Computed values

1. Au1 Cu1 Y4 Zn2 (space group Pmm2, #25): DFT-PBEsol volume 21.5 Å³/atom